Calculated properties

formula & symmetry & theory & remark & formation energy per atom [eV atom⁻¹] \\
\hline
Cs2KInBr4 & P2/m & PET-OMAD-S (machine-learned potential) & - & -1.56 \\
Mg2HgZnS4 & P3m1 & MACE-MPA-0 (machine-learned potential) & - & -0.93 \\
CaZn3Al & I4mm & DFT (LDA) & doubtful: it includes the strain energy of another functional's geometry & -0.22 \\
Rh2NiZn4 & I4/mmm & SevenNet-0 (machine-learned potential) & - & -0.30 \\
RbKCa2Sb2 & P4mm & PET-OMat-S (machine-learned potential) & - & -0.80 \\
Li3IrO4 & Cmmm & DFT (r2SCAN) & not the ground state & -1.65 \\
Ga4NP2As & R3m & hybrid DFT (HSE06) & - & -0.28 \\
Ag2In & Fd-3m & DFT (r2SCAN) & - & 0.04 \\
ScIn2S4Br & C2/m & DFT-PBEsol & - & -0.91 \\
Ti2SiGe3 & C2 & SCAN & doubtful: it includes the strain energy of another functional's geometry & -0.47 \\
LiRbNa2Se2 & P4mm & rSCAN & doubtful: it includes the strain energy of another functional's geometry & -1.14 \\
CuAl2-type CuIn2 & I4/mcm & TM & - & -0.04 \\